Relaxed structures from a DFT study of the etch step COF2(g) → COF (on 1 Ga and 1 O) + F (on 2 Ga), with the surface's Ga-O parted (COF2 breaking its C-F bond) on bare β-Ga2O3(010)

They can include metastable forms, forms that only their symmetry keeps from distorting, and reference structures, such as a clean host or a free molecule. Many lattices were held, and may come from another functional. Learned potentials proposed many of the starting structures, and made any amorphous part.

A slab (1 C, 2 F, 48 Ga and 73 O atoms), relaxed in r2SCAN+rVV10 with the first 40 atoms held:
124
Lattice="11.595 0 0 -2.9132 11.8541 0 0 0 25" pbc="T T F"
O 1.456 0.069 6.014
O 7.253 0.069 6.014
O 1.499 3.641 6.036
O 7.296 3.641 6.036
O 4.134 3.983 6
O 9.931 3.983 6
O -1.263 7.878 6.001
O 4.535 7.878 6.001
O 1.372 8.219 6.035
O 7.17 8.219 6.035
O 1.416 11.791 6.014
O 7.213 11.791 6.014
Ga 1.415 1.8 6.404
Ga 7.213 1.8 6.404
Ga -0.049 4.481 6.366
Ga 5.748 4.481 6.366
Ga 2.92 7.38 6.366
Ga 8.718 7.38 6.366
Ga 1.456 10.06 6.404
Ga 7.253 10.06 6.404
Ga 4.34 0.983 7.488
Ga 10.137 0.983 7.488
Ga 3.006 4.064 7.471
Ga 8.803 4.064 7.471
Ga -0.135 7.796 7.471
Ga 5.663 7.796 7.471
Ga -1.469 10.877 7.488
Ga 4.329 10.877 7.488
O 0.099 5.854 7.574
O 5.896 5.854 7.574
O 2.772 6.006 7.574
O 8.57 6.006 7.574
O 0.068 2.008 7.723
O 5.866 2.008 7.723
O 2.818 2.07 7.684
O 8.616 2.07 7.684
O 0.053 9.79 7.684
O 5.85 9.79 7.684
O 2.803 9.852 7.723
O 8.6 9.852 7.723
O 10.022 4.048 9.029
O 4.487 7.79 9.049
O 4.303 0.042 9.141
O 10.081 0.009 9.091
O 1.592 3.867 9.112
O 7.38 3.871 9.143
O 4.212 4.058 9.053
O -1.321 7.79 9.058
O 1.296 7.979 9.111
O 7.117 7.993 9.145
O -1.424 11.836 9.121
O 4.375 11.846 9.122
Ga 1.359 1.887 9.246
Ga 7.11 1.893 9.201
Ga 0.049 4.911 9.185
Ga 5.818 4.929 9.205
Ga 8.661 6.939 9.206
Ga 2.861 6.954 9.194
Ga 1.524 9.973 9.249
Ga 7.349 9.959 9.275
Ga 3.028 4.023 10.548
Ga 8.876 4.043 10.504
Ga 10.168 0.978 10.618
Ga -0.133 7.82 10.554
Ga 5.658 7.866 10.554
Ga 4.325 1.014 10.716
O 0.146 1.893 10.739
O 5.949 1.89 10.739
O 2.78 2.063 10.687
O 8.601 2.069 10.655
O -0.002 5.893 10.707
O 2.828 5.923 10.695
O 8.599 5.905 10.719
O 5.873 5.951 10.709
O 0.106 9.8 10.675
O 5.891 9.816 10.663
O 2.72 9.969 10.735
Ga 4.333 10.826 10.662
Ga -1.43 10.859 10.687
O 8.513 10.064 10.796
O -1.413 7.877 12.04
O 4.413 7.9 12.042
Ga 7.296 1.874 12.096
O 1.494 3.882 12.113
O 10.003 3.902 12.098
O 4.264 3.968 12.071
O 1.334 7.924 12.066
O 7.181 8.042 12.169
O 1.622 0.006 12.276
O 4.337 0.035 12.328
O 9.969 0.091 12.251
Ga 1.286 1.926 12.349
O 7.173 3.802 12.253
Ga -0.04 4.94 12.328
Ga 5.74 5.037 12.333
Ga 2.882 6.899 12.312
Ga 8.654 6.898 12.331
Ga 1.59 9.887 12.34
O 4.355 11.852 12.27
Ga 7.429 10.008 12.447
Ga 2.927 4.144 13.387
Ga 8.648 4.129 13.408
Ga -0.086 7.701 13.374
Ga 5.713 7.812 13.406
Ga 10.113 1.43 13.489
O 2.795 2.336 13.743
O 0.067 9.51 13.682
Ga -1.373 10.636 13.706
Ga 4.291 10.61 13.686
O 0.109 2.031 13.812
O 8.491 2.242 13.76
O 2.862 5.871 13.807
O 8.632 5.852 13.818
O -0.046 5.973 13.811
O 5.787 6.07 13.818
O 5.849 9.644 13.751
O 2.759 9.751 13.754
Ga 3.829 0.877 13.852
O 8.57 10.074 13.902
O 5.41 1.297 14.829
F -0.277 11.759 14.904
O 4.31 11.835 15.217
C 6.434 0.905 15.445
F 6.725 1.639 16.504

A slab (1 C, 2 F, 48 Ga and 73 O atoms), relaxed in r2SCAN+rVV10 with the first 40 atoms held:
124
Lattice="11.595 0 0 -2.9132 11.8541 0 0 0 25" pbc="T T F"
O 1.456 0.069 6.014
O 7.253 0.069 6.014
O 1.499 3.641 6.036
O 7.296 3.641 6.036
O 4.134 3.983 6
O 9.931 3.983 6
O -1.263 7.878 6.001
O 4.535 7.878 6.001
O 1.372 8.219 6.035
O 7.17 8.219 6.035
O 1.416 11.791 6.014
O 7.213 11.791 6.014
Ga 1.415 1.8 6.404
Ga 7.213 1.8 6.404
Ga -0.049 4.481 6.366
Ga 5.748 4.481 6.366
Ga 2.92 7.38 6.366
Ga 8.718 7.38 6.366
Ga 1.456 10.06 6.404
Ga 7.253 10.06 6.404
Ga 4.34 0.983 7.488
Ga 10.137 0.983 7.488
Ga 3.006 4.064 7.471
Ga 8.803 4.064 7.471
Ga -0.135 7.796 7.471
Ga 5.663 7.796 7.471
Ga -1.469 10.877 7.488
Ga 4.329 10.877 7.488
O 0.099 5.854 7.574
O 5.896 5.854 7.574
O 2.772 6.006 7.574
O 8.57 6.006 7.574
O 0.068 2.008 7.723
O 5.866 2.008 7.723
O 2.818 2.07 7.684
O 8.616 2.07 7.684
O 0.053 9.79 7.684
O 5.85 9.79 7.684
O 2.803 9.852 7.723
O 8.6 9.852 7.723
O 4.289 0.007 9.09
O 7.293 0.005 9.092
O 10.087 0.006 9.095
O 1.572 3.878 9.129
O 7.365 3.88 9.13
O 4.189 4.065 9.073
O 9.985 4.06 9.064
O -1.303 7.797 9.064
O 4.49 7.79 9.072
O 1.32 7.982 9.135
O 7.109 7.978 9.13
O -1.421 11.846 9.112
Ga 1.33 1.901 9.24
Ga 7.124 1.911 9.245
Ga 0.009 4.915 9.198
Ga 5.808 4.926 9.204
Ga 2.872 6.931 9.208
Ga 8.673 6.944 9.199
Ga 1.548 9.954 9.256
Ga 7.345 9.952 9.252
Ga 4.33 1.006 10.607
Ga 10.124 0.998 10.619
Ga 3.006 4.025 10.572
Ga 8.806 4.027 10.566
Ga -0.115 7.84 10.563
Ga 5.678 7.84 10.571
Ga 4.355 10.85 10.611
O 0.133 1.891 10.732
O 5.946 1.873 10.749
O 8.568 2.048 10.694
O 2.766 2.056 10.692
O 0.062 5.926 10.71
O 2.86 5.932 10.739
O 5.821 5.92 10.734
O 8.631 5.931 10.712
O 0.118 9.822 10.691
O 5.91 9.808 10.675
O 8.53 9.997 10.748
Ga -1.444 10.851 10.657
O 2.725 10.018 10.76
O 1.531 3.878 12.132
O 4.271 3.867 12.131
O 7.337 3.872 12.115
O 10.076 3.931 12.089
O -1.377 7.911 12.057
O 1.364 8.009 12.123
O 4.418 7.962 12.104
O 7.164 7.989 12.116
O 4.47 11.779 12.238
O 4.232 0.126 12.255
O 10.063 0.081 12.256
Ga 1.312 1.895 12.301
Ga 7.166 1.868 12.327
Ga 5.796 4.931 12.334
Ga -0.003 4.976 12.327
Ga 2.887 6.937 12.336
Ga 8.692 6.909 12.319
O -1.36 11.826 12.259
Ga 1.536 10.016 12.362
Ga 7.407 9.978 12.361
Ga 10.205 1.477 13.444
Ga 4.426 1.586 13.369
Ga 8.731 4.145 13.415
Ga 2.907 4.161 13.44
Ga 5.777 7.718 13.415
Ga -0.061 7.76 13.402
Ga 4.315 10.379 13.427
Ga -1.473 10.582 13.628
O 0.217 2.026 13.805
O 6.05 1.998 13.808
O 8.655 2.306 13.8
O 2.892 5.894 13.823
O 8.68 5.879 13.814
O 0.016 6.02 13.81
O 5.802 5.981 13.812
O 0.051 9.595 13.765
O 5.874 9.559 13.799
O 2.691 9.918 13.823
O 8.538 9.863 13.807
O 2.854 2.329 13.884
O -1.339 11.826 15.288
F 3.726 0.393 15.611
C 2.447 0.629 15.768
F 2.262 1.568 16.626

A slab (1 C, 2 F, 48 Ga and 73 O atoms), relaxed in r2SCAN+rVV10 with the first 40 atoms held:
124
Lattice="11.595 0 0 -2.9132 11.8541 0 0 0 25" pbc="T T F"
O 1.456 0.069 6.014
O 7.253 0.069 6.014
O 1.499 3.641 6.036
O 7.296 3.641 6.036
O 4.134 3.983 6
O 9.931 3.983 6
O -1.263 7.878 6.001
O 4.535 7.878 6.001
O 1.372 8.219 6.035
O 7.17 8.219 6.035
O 1.416 11.791 6.014
O 7.213 11.791 6.014
Ga 1.415 1.8 6.404
Ga 7.213 1.8 6.404
Ga -0.049 4.481 6.366
Ga 5.748 4.481 6.366
Ga 2.92 7.38 6.366
Ga 8.718 7.38 6.366
Ga 1.456 10.06 6.404
Ga 7.253 10.06 6.404
Ga 4.34 0.983 7.488
Ga 10.137 0.983 7.488
Ga 3.006 4.064 7.471
Ga 8.803 4.064 7.471
Ga -0.135 7.796 7.471
Ga 5.663 7.796 7.471
Ga -1.469 10.877 7.488
Ga 4.329 10.877 7.488
O 0.099 5.854 7.574
O 5.896 5.854 7.574
O 2.772 6.006 7.574
O 8.57 6.006 7.574
O 0.068 2.008 7.723
O 5.866 2.008 7.723
O 2.818 2.07 7.684
O 8.616 2.07 7.684
O 0.053 9.79 7.684
O 5.85 9.79 7.684
O 2.803 9.852 7.723
O 8.6 9.852 7.723
O 1.495 0.003 9.091
O 4.292 0.002 9.096
O 10.09 0.005 9.096
O 1.567 3.883 9.126
O 7.361 3.884 9.131
O 4.188 4.066 9.067
O 9.981 4.067 9.065
O -1.304 7.793 9.084
O 4.491 7.792 9.071
O 1.309 7.978 9.142
O 7.111 7.978 9.132
O 4.377 11.852 9.097
Ga 1.327 1.91 9.245
Ga 0.005 4.924 9.196
Ga 5.804 4.927 9.204
Ga 2.866 6.943 9.2
Ga 8.672 6.936 9.208
Ga 7.345 9.951 9.25
Ga 7.12 1.907 9.251
Ga 1.543 9.945 9.257
Ga 4.323 1.007 10.616
Ga 10.117 1.019 10.612
Ga 3.003 4.021 10.562
Ga 8.793 4.025 10.564
Ga -0.134 7.834 10.61
Ga 5.683 7.836 10.567
Ga -1.444 10.844 10.604
Ga 4.347 10.842 10.615
O 0.141 1.88 10.74
O 2.767 2.052 10.681
O 8.555 2.052 10.677
O 0.046 5.923 10.717
O 2.847 5.932 10.721
O 5.845 5.929 10.728
O 8.652 5.938 10.737
O 0.111 9.801 10.685
O 5.912 9.806 10.687
O 8.535 9.98 10.747
O 5.936 1.876 10.751
O 2.728 9.987 10.76
O 1.525 3.855 12.116
O 4.26 3.941 12.1
O 7.308 3.86 12.132
O 10.048 3.89 12.082
O 4.425 7.944 12.098
O 7.179 7.992 12.137
O 4.228 0.078 12.239
O 10.037 0.084 12.235
O -1.345 7.941 12.166
O 1.377 7.985 12.161
O -1.362 11.783 12.222
O 4.456 11.792 12.23
Ga 1.324 1.858 12.329
Ga 7.118 1.872 12.342
Ga -0.02 4.922 12.3
Ga 5.798 4.958 12.339
Ga 2.904 6.917 12.31
Ga 7.36 9.993 12.343
Ga 8.722 6.915 12.351
Ga 1.55 9.991 12.368
Ga 10.184 1.462 13.446
Ga 2.913 4.111 13.409
Ga 8.717 4.13 13.419
Ga 5.78 7.733 13.419
Ga -1.498 10.383 13.419
Ga 4.385 1.429 13.469
Ga 0.048 7.705 13.531
Ga 4.313 10.428 13.455
O 0.205 1.971 13.813
O 5.999 1.95 13.831
O 2.835 2.281 13.801
O 8.626 2.289 13.798
O -0.068 5.927 13.781
O 2.831 5.86 13.811
O 8.614 5.859 13.823
O 5.738 5.998 13.827
O 0.071 9.606 13.757
O 5.86 9.576 13.79
O 2.697 9.948 13.837
O 8.477 9.925 13.828
O 1.364 7.713 15.271
C 2.042 6.837 15.72
F 1.616 5.682 16.144
F 3.266 7.03 16.138

A slab (1 C, 2 F, 48 Ga and 73 O atoms), relaxed in r2SCAN+rVV10 with the first 40 atoms held:
124
Lattice="11.595 0 0 -2.9132 11.8541 0 0 0 25" pbc="T T F"
O 1.456 0.069 6.014
O 7.253 0.069 6.014
O 1.499 3.641 6.036
O 7.296 3.641 6.036
O 4.134 3.983 6
O 9.931 3.983 6
O -1.263 7.878 6.001
O 4.535 7.878 6.001
O 1.372 8.219 6.035
O 7.17 8.219 6.035
O 1.416 11.791 6.014
O 7.213 11.791 6.014
Ga 1.415 1.8 6.404
Ga 7.213 1.8 6.404
Ga -0.049 4.481 6.366
Ga 5.748 4.481 6.366
Ga 2.92 7.38 6.366
Ga 8.718 7.38 6.366
Ga 1.456 10.06 6.404
Ga 7.253 10.06 6.404
Ga 4.34 0.983 7.488
Ga 10.137 0.983 7.488
Ga 3.006 4.064 7.471
Ga 8.803 4.064 7.471
Ga -0.135 7.796 7.471
Ga 5.663 7.796 7.471
Ga -1.469 10.877 7.488
Ga 4.329 10.877 7.488
O 0.099 5.854 7.574
O 5.896 5.854 7.574
O 2.772 6.006 7.574
O 8.57 6.006 7.574
O 0.068 2.008 7.723
O 5.866 2.008 7.723
O 2.818 2.07 7.684
O 8.616 2.07 7.684
O 0.053 9.79 7.684
O 5.85 9.79 7.684
O 2.803 9.852 7.723
O 8.6 9.852 7.723
O 1.492 0.005 9.089
O 4.291 0.002 9.094
O 7.292 -0.001 9.095
O 10.089 0.003 9.095
O 1.563 3.886 9.125
O 7.359 3.884 9.132
O 4.185 4.065 9.067
O 9.978 4.068 9.068
O -1.306 7.795 9.083
O 4.487 7.796 9.07
O 1.307 7.98 9.143
O 7.107 7.978 9.134
Ga 1.323 1.915 9.246
Ga 7.121 1.91 9.249
Ga 0.002 4.926 9.2
Ga 5.8 4.927 9.204
Ga 2.864 6.942 9.201
Ga 8.669 6.937 9.207
Ga 7.344 9.95 9.249
Ga 1.542 9.946 9.251
Ga 4.317 1.017 10.608
Ga 10.114 1.015 10.611
Ga 2.997 4.024 10.565
Ga 8.791 4.026 10.568
Ga -0.137 7.834 10.608
Ga 5.672 7.837 10.57
Ga 4.342 10.846 10.611
Ga -1.451 10.853 10.604
O 0.131 1.883 10.739
O 5.94 1.865 10.748
O 8.552 2.048 10.682
O 2.758 2.055 10.673
O 0.041 5.927 10.721
O 2.847 5.935 10.722
O 5.83 5.929 10.729
O 8.642 5.939 10.734
O 0.107 9.81 10.685
O 5.907 9.807 10.689
O 8.532 9.982 10.75
O 2.722 9.992 10.761
O 1.51 3.864 12.114
O 4.259 3.899 12.094
O 7.306 3.859 12.122
O 10.048 3.902 12.088
O 4.413 7.962 12.107
O 7.172 7.995 12.138
O 4.227 0.095 12.235
O 10.018 0.077 12.232
O -1.353 7.939 12.158
O 1.369 8 12.158
O -1.371 11.804 12.214
O 4.431 11.768 12.243
Ga 1.308 1.879 12.332
Ga 7.116 1.864 12.343
Ga -0.026 4.945 12.32
Ga 5.78 4.939 12.331
Ga 2.892 6.912 12.325
Ga 8.713 6.914 12.348
Ga 1.509 10.009 12.335
Ga 7.349 9.989 12.34
Ga 4.372 1.48 13.438
Ga 10.17 1.454 13.446
Ga 2.901 4.134 13.412
Ga 8.705 4.132 13.415
Ga 5.774 7.711 13.42
Ga -1.526 10.431 13.427
Ga 4.297 10.377 13.431
Ga 0.035 7.725 13.523
O 0.044 9.639 13.726
O 0.192 1.952 13.82
O 5.994 1.951 13.826
O 2.812 2.297 13.796
O 8.614 2.286 13.789
O 2.886 5.866 13.804
O 8.638 5.861 13.824
O -0.038 5.956 13.803
O 5.782 5.979 13.817
O 5.843 9.553 13.811
O 2.66 9.937 13.837
O 8.458 9.941 13.835
O 1.353 7.886 15.294
C 2.005 8.761 15.768
F 3.268 8.634 16.092
F 1.539 9.867 16.279
